SiCl4 on Mo(321) was studied in rev-vdW-DF2 (remark: this method missed its lab check; some starts fell apart, so it may be short-lived), where its ΔE_ads (negative for stable adsorption) equals -0.78 eV and its E_form (ref. HCl(g), SiH4(g), H2(g)) equals -3.94 eV. Within RPBE//rev-vdW-DF2, Ni(iPr-amd)2 adsorbed on Al/Ni-terminated NiAl(110) precovered with 8.5 H per nm² (1.64 nm² cell, iPr-amd: N,N'-diisopropylacetamidinate) (remark: the same calculation in rev-vdW-DF2 missed its lab check on clean surfaces) is found to have a ΔE_ads (negative for stable adsorption) of 1.94 eV.